First-principles data

Formula  System  Theory  Remark  log₁₀ of the minimum-barrier F site-to-site hop rate (per s), charge -1, at 100 °C  log₁₀ of the minimum-barrier F site-to-site hop rate (per s), charge -1, at 250 °C  log₁₀ of the minimum-barrier F site-to-site hop rate (per s), charge -1, at 400 °C
fluorine interstitial (F_i) in amorphous InGaZnO4  mean over sites  HSE06 + transition-state theory with r2SCAN prefactors  a learned potential made the glass; not checked against measurements; a lower hop is often missed; one hop doesn't show how mobile it is  -1.8  2.4  4.7